Calculated properties

Calculations on Cr substituting for V (site 2 of 3) in V5Pd (space group C2/m) (1 in 20) with r²SCAN yield a mean density of states in a window of roughly ±0.4 eV centred on EF of 0.970 states/eV per atom.
Calculations on Ti substituting for Hf in HfNb3WC5 (space group R3m) (1 in 4) with r2SCAN+D3(BJ)-ATM+SOC (remark: doubtful: the cells may differ in a second way, such as a distortion that only some of them made, so their differences needn't come from the stated change) yield a mean density of states in a window of roughly ±0.4 eV centred on EF of 0.323 states/eV per atom.